Calculated properties

Calculations on gaseous Si(OH)(OMe)2 (name: hydroxodimethoxosilicon) with binary-encounter-Bethe (BEB) theory on G0W0 levels//ωB97X-D3(BJ) (remark: not checked against measurements) yield an electron energy at the peak of the ionisation cross section of 82 eV.

With binary-encounter-Bethe (BEB) theory on G0W0 levels//ωB97X-D3(BJ), we obtain for gaseous ZnEt(SH) (name: ethyl(sulfanyl)zinc) (remark: not checked against measurements) an electron energy at the peak of the ionisation cross section of 72 eV.

With binary-encounter-Bethe (BEB) theory on G0W0 levels//ωB97X-D3(BJ), we obtain for gaseous Zn(nBu) (name: butylzinc) (remark: not checked against measurements) an electron energy at the peak of the ionisation cross section of 74 eV.

Calculations on gaseous P4 (name: tetraphosphorus) with binary-encounter-Bethe (BEB) theory on G0W0 levels//ωB97X-D3(BJ) (remark: not checked against measurements) yield an electron energy at the peak of the ionisation cross section of 54 eV.

Calculations on gaseous InMe2(SiMe3) (name: dimethyl(trimethylsilyl)indium) with binary-encounter-Bethe (BEB) theory on G0W0 levels//ωB97X-D3(BJ) (remark: not checked against measurements) yield an electron energy at the peak of the ionisation cross section of 68 eV.

With binary-encounter-Bethe (BEB) theory on G0W0 levels//ωB97X-D3(BJ), we obtain for gaseous HCS (name: thioformyl radical) (remark: not checked against measurements) an electron energy at the peak of the ionisation cross section of 66 eV.

Calculations on gaseous GaHF2 (name: difluorohydridogallium) with binary-encounter-Bethe (BEB) theory on G0W0 levels//ωB97X-D3(BJ) (remark: not checked against measurements) yield an electron energy at the peak of the ionisation cross section of 114 eV.

Calculations on gaseous SiF2(OMe) (name: difluoro(methoxo)silicon) with binary-encounter-Bethe (BEB) theory on G0W0 levels//ωB97X-D3(BJ) (remark: not checked against measurements) yield an electron energy at the peak of the ionisation cross section of 94 eV.